Computed values

Compound	Space group	Theory	Theoretical density [g/cm^3]	Energy relative to competing phases [meV per atom]	Cohesive energy per atom [eV atom⁻¹]
Li2NO2P	Cmc21	r2SCAN	2.64	-7	4.89
CdH6I2P2	P21/c	r2SCAN+rVV10	3.34	-21	2.54